compound	theory	remark	thermochemical threshold energy at 0 K [eV]
dissociative attachment process e + SbHCl → Cl + SbH⁻ in the gas phase	r2SCAN-D4//ωB97X-D3(BJ)	not checked against measurements	1.95
gas-phase ion-pair formation e⁻ + GaEt2Cl → GaEtCl⁻ + C2H5⁺ + e⁻	PBE0-D3(BJ)//ωB97X-D3(BJ)	not checked against measurements	9.23